Simulation summary

Al<sub>2</sub>Pt (Fm-3m, cubic), vacancy-assisted Sn migration, on Al's site, paired with a vacancy of Al / RPBE on r2SCAN geometries (remark: the same calculation in r2SCAN missed its lab check) / activation energy of diffusion at a fixed vacancy concentration 0.71 eV
AlSc (Pm-3m, cubic), vacancy-assisted Au migration, on Sc's site, paired with a vacancy of Sc / PBEsol on r2SCAN geometries (remark: the same calculation in r2SCAN missed its lab check; the whole cell distorts, so it may depend on the cell's size; an upper bound) / activation energy of diffusion at a fixed vacancy concentration 1.16 eV
N<sub>3</sub>Nb<sub>4</sub> (I4/mmm, tetragonal), vacancy-assisted Bi migration, on Nb's site, paired with a vacancy of Nb / PBEsol on r2SCAN geometries (remark: the same calculation in r2SCAN missed its lab check) / activation energy of diffusion at a fixed vacancy concentration 2.92 eV
W2C (P-31m), V migration by the vacancy mechanism, on W's site, paired with a vacancy of W / PBEsol on r2SCAN geometries (remark: the same calculation in r2SCAN missed its lab check) / activation energy of diffusion at a fixed vacancy concentration 2.63 eV